| Formula | Case | Functional | Remark | Result |
|---|---|---|---|---|
| reaction Ru(CH2CHCH2)2(cod)* → Ru(cyclo[CCH2CH2CHCHCH2CH2CH])(CH2CHCH2)2* + H* on Ru(0001) precovered with 10.1 H per nm² | 1.59 nm² cell, cod: 1,5-cyclooctadiene | optB88-vdW//rev-vdW-DF2 | the same calculation in rev-vdW-DF2 missed its lab check on clean surfaces' barriers; the search may have missed a lower arrangement of the layer; any barrier to entering the layer is left out | saddle-point energy with respect to the gaseous reactant 0.02 eV |
| reaction Rh(EtCp)(chd)* → Rh(EtCp)* + chd* on Rh(211) precovered with 7.9 O per nm² | 1.78 nm² cell, chd: 1,3-cyclohexadiene | optB88-vdW//rev-vdW-DF2 | the same calculation in rev-vdW-DF2 missed its lab check on clean surfaces' barriers; the layer rearranges into a higher form than its reference, and a lower one may exist | saddle-point energy with respect to the gaseous reactant -1.44 eV |
| CH3OH(a) → CH3(a) + OH(a) on oxygen-precovered iridium (111) at 9.7 O nm⁻² | A = 1.03 nm² | r2SCAN+rVV10//rev-vdW-DF2 | the same calculation in rev-vdW-DF2 missed its lab check on clean surfaces' barriers; the barrier may be too high, as the path starts above the reactants' lowest state; the layer rearranges into a higher form than its reference, and a lower one may exist; the search may have missed a lower arrangement of the layer | saddle-point energy with respect to the gaseous reactant 1.63 eV; change in transition-state energy from the clean surface, with both energies relative to the gas 0.21 eV |
| reaction Mo(CH2CHCH2)Cp(CO)2* → Mo(CH2CHCH2)(CO)2* + (Cp)* on Mo(321) precovered with 1.8 CH2CHCH2 per nm² | A = 1.67 nm² | r2SCAN+rVV10//rev-vdW-DF2 | the same calculation in rev-vdW-DF2 missed its lab check on clean surfaces' barriers; the layer rearranges into a higher form than its reference, and a lower one may exist; the search may have missed a lower arrangement of the layer | saddle-point energy with respect to the gaseous reactant -5.16 eV; change in transition-state energy from the clean surface, with both energies relative to the gas 0.60 eV |